DFT results

[HSE06] Si2N2O (Cmc21), Co on Si's site, charge 0, spin 5/2, about C1 symmetry, nucleus: Si with 1 O at 1.62 Å and 3 N at 1.71 to 1.73 Å, 3.06 Å from the atom with the most spin (remark: the isotropic part lacks core polarization): ²⁹Si isotropic hyperfine coupling constant = -1.46 MHz, ²⁹Si anisotropic HFCC A_aniso (A∥ = A_iso + 2A_aniso) = -0.60 MHz